{"formula": "substitutional gallium (Ga_Al) near the interface in an amorphous Al2O3-on-InGa3Zn2O8 stack, both layers amorphous", "case": "0.2 Å into the amorphous InGa3Zn2O8 from interface 1, at a site bonded to 5 O", "xc": "r2SCAN", "remark": "one site in one model; shallow levels aren't counted", "stable defect charge from VBM to CBM of amorphous InGa3Zn2O8 [e]": 0.00}